Simulation summary

## orthorhombic DyLuS$_{3}$ (Pnma)
HSE results
HSE06 bulk modulus: 87 GPa
HSE06 shear modulus G: 48 GPa
Young's modulus calculated with HSE06: 121 GPa